Simulation summary

Calculations on ZrTiMoLi in F-43m with HISS yield a density of states within about 0.2 eV of the Fermi level of 0.578 states/eV per atom and a mean Fermi velocity of 4.234 10⁵ m/s. Calculations on AuBa2Cu in R3m (+2.4% strain applied along the [1-100] axis) with HSEsol yield a density of states within about 0.2 eV of the Fermi level of 0.507 states/eV per atom, a mean Fermi velocity of 3.800 10⁵ m/s, an energy relative to the unstrained cell of 2.474 meV/atom and a uniaxial stress, positive in tension of 0.888 GPa. Calculations on AlMgNi2 in P6_3/mmc with hybrid DFT (HSE06) yield a density of states within about 0.2 eV of the Fermi level of 0.340 states/eV per atom. With hybrid DFT (HSE06), we obtain for Ru5Al2 in R-3m a density of states within about 0.2 eV of the Fermi level of 0.529 states/eV per atom, a spin polarisation near the Fermi level of 60.08 % and a largest spin moment on one atom of 1.896 μB. Calculations on AgZn2Zr3 in P4/mmm with rev-vdW-DF2 yield a density of states within about 0.2 eV of the Fermi level of 0.658 states/eV per atom. With HSE12s, we obtain for CoMo in Pm-3m (remark: not the ground state) a density of states within about 0.2 eV of the Fermi level of 0.588 states/eV per atom, a spin polarisation near the Fermi level of 2.58 % and a largest spin moment on one atom of 2.131 μB. With DFT (r2SCAN), we obtain for NbV5 in Cmmm a density of states within about 0.2 eV of the Fermi level of 1.592 states/eV per atom, a Drude plasma energy (mean over directions) of 6.443 eV and a resistivity times mean free path, ρλ (mean over directions) of 4.785 10⁻¹⁶ Ω m². Calculations on AgAl6Ti in P4/mmm with rSCAN yield a density of states within about 0.2 eV of the Fermi level of 0.548 states/eV per atom. Calculations on HgS2Sn in R-3m with mTASK yield a density of states within about 0.2 eV of the Fermi level of 0.147 states/eV per atom. With DFT-PBEsol, we obtain for As2CaLaPd2 in P-3m1 (+2.4% strain applied along the [11-20] axis) a density of states within about 0.2 eV of the Fermi level of 0.354 states/eV per atom and a uniaxial stress, positive in tension of 2.463 GPa. With SOGGA, we obtain for CsPSr in R-3m a density of states within about 0.2 eV of the Fermi level of 0.406 states/eV per atom. Calculations on Co4NiPt in P6/mmm (at a pressure of 12 GPa) with DFT (LDA) yield a density of states within about 0.2 eV of the Fermi level of 1.141 states/eV per atom, a spin polarisation near the Fermi level of -75.93 % and a largest spin moment on one atom of 1.676 μB. With DFT (LDA), we obtain for hexagonal Sb2Te in P-3m1 (under biaxial strain of +3% in the (0001) plane, other dimensions fixed) a density of states within about 0.2 eV of the Fermi level of 0.051 states/eV per atom. With DFT-PBEsol, we obtain for AlAu2BaCa in I-4m2 a density of states within about 0.2 eV of the Fermi level of 0.671 states/eV per atom, a shear modulus (Hill average) of 13.40 GPa, a Young's modulus (Hill average) of 37.11 GPa, an elastic constant C11 of 65.29 GPa, an elastic constant C12 of 54.66 GPa and an elastic constant C13 of 42.71 GPa. Calculations on AgCuTi4 in Cmmm with r²SCAN+rVV10 yield a density of states within about 0.2 eV of the Fermi level of 0.469 states/eV per atom. Calculations on B6MgTi2 in P6/mmm (cell parameters taken from MgSc2B6) with DFT-PBEsol yield a density of states within about 0.2 eV of the Fermi level of 0.253 states/eV per atom.